First-principles data

At the DFT-r2SCAN level, C1 Mo4 Ta1 (P4mm) shows a formation enthalpy of -0.22 eV/atom. According to r²SCAN+rVV10, S5 Si1 Ti2 (P-1) has an average volume per atom of 19.5 Å^3/atom. According to DFT-r2SCAN, FeRhAl2 (P4/mmm) has a spin-spiral energy gain over the lowest collinear state of 0.0 meV per magnetic atom, a spin-spiral rotation angle per unit length of 0 ° per nm, an angular deviation δθ from collinearity for the nearest twisted spin pair in the magnetic spiral of 0.00 ° and a relative reduction in the energy cost of a spin twist due to competing magnetic couplings of 0.00 %. At the r²SCAN+rVV10 level, Mn3AlAs3 (P3m1) (remark: the magnetic order is undecided) shows a net magnetization of 0.00 μ_B/atom. At the r²SCAN+rVV10 level, RuSi2As4 (Pbca) (no spin) shows a cohesive energy of 4.28 eV/atom. According to r²SCAN+U, Ba2ZnCoO4 (Pmma) has a max. atomic moment of 2.41 Bohr magnetons, a magnetisation μ0M of 0.00 T and an energy by which FM order is favored over the best competing order of -73.4 meV per magnetic atom. At the r²SCAN+U+rVV10 level, Bi1 Fe3 O6 (Pc) shows a calculated density of 7.02 g/cm^3 and a ΔE vs. competing phases of 32 meV atom⁻¹. According to DFT-r2SCAN, a (100) slab of Fe2 Mn1 Pd1 (Immm) has a surface energy γ of 1.99 J m-2. According to r²SCAN+U, O6 Ti1 W2 (P-42_1m) has an average volume per atom of 11.3 Å^3/atom. According to r²SCANh, Li4IrO4 (I4/m) has a formation enthalpy of -1.69 eV/atom. According to r²SCAN+rVV10, LaRuF7 (P-1) has an average volume per atom of 13.7 Å^3/atom. At the DFT-HSE06 level, Hf1 Li1 O6 Rb1 Te1 (R3) shows a computed minimum direct band gap of 4.54 eV and a computed band gap with SOC of 4.51 eV.